Simulation summary

Q: What does G0W0 from r2SCAN give for KBeAs [P6₃/mmc] (start: r²SCAN)?
A: The minimum direct G0W0 band gap (r2SCAN starting point) is 2.20 eV and the energy of the minimum direct gap above Eg in r²SCAN-based G₀W₀ is 0.00 eV.

Q: What does G0W0 from r2SCAN give for CaZrO₃ [R3̄] (start: r²SCAN)?
A: The minimum direct G0W0 band gap (r2SCAN starting point) is 7.36 eV and the energy of the minimum direct gap above Eg in r²SCAN-based G₀W₀ is 0.02 eV.

Task: estimate the G0W0 from r2SCAN result for NaMgZnAlS₄ [I4̄] (start: r²SCAN).
Answer: minimum direct G0W0 band gap (r2SCAN starting point) 4.90 eV and energy of the minimum direct gap above Eg in r²SCAN-based G₀W₀ 0.00 eV